First-principles data

With HSE06 hybrid DFT, we obtain for W2IrPt (P4/mmm) a theoretical band gap of 0.00 eV. With GGA-PBEsol, we obtain for Mo substituting for I (site 2 of 4) in NaAuI4O12 (P1) (1 in 8) a substitutional energy of -4.35 eV. With rVV10, we obtain for the V_Se (q = 0) defect (site 3 of 3) in Zr2Se3Te (C2/m) (36 atoms/cell) an electronic DOS in a window of about ±0.4 eV centered on the Fermi energy of 0.384 states/eV per atom. Calculations on Bi3Se3O (P63/m) with GGA-PBEsol (remark: without LO-TO splitting) yield a top zone-centre optical mode of 417 cm⁻¹. Calculations on Ca6NiSb2 (P-62m) with HSE06 hybrid DFT yield a theoretical band gap of 0.00 eV. With DFT-LDA, we obtain for a (100)-oriented surface of BaCu8P4 (P-1) (film thickness 15.1 Å) (remark: doubtful: it includes the strain energy of another functional's geometry) a surface energy γ of 1.37 J/m². With DFT-LDA, we obtain for the V_Ta (q = 0) defect in Ti2TaGe2 (P4/mbm) (30-atom supercell, referenced to the pure elements) (remark: doubtful: it includes the strain energy of another functional's geometry) a ΔE_f of 2.94 eV. With r²SCAN+rVV10, we obtain for the V_Sc (q = 0) defect in ScIrCoB2 (I-4m2) (25 atoms/cell) an electronic DOS in a window of about ±0.4 eV centered on the Fermi energy of 0.461 states/eV per atom. With GGA-PBEsol, we obtain for a (110)-oriented surface of Mg2Y3Ag (P4/mmm) (film thickness 7.8 Å) a surface energy γ of 1.09 J/m². Calculations on a (11-20)-oriented surface of Mg3TiRh4 (R-3m) (film thickness 8.7 Å) with GGA-PBEsol yield a surface energy γ of 1.88 J/m². Calculations on a nanosheet of AlPS4 (aluminum thiophosphate) (C2/m) (3 layers thick) with HSE06+D3 yield a theoretical band gap of 3.22 eV. Calculations on the Zn_Mg defect in calcium titanate-type magnesium aluminate (substituted fraction x = 1/6) with DFT-LDA (remark: doubtful: it includes the strain energy of another functional's geometry) yield a substitutional energy of 3.17 eV.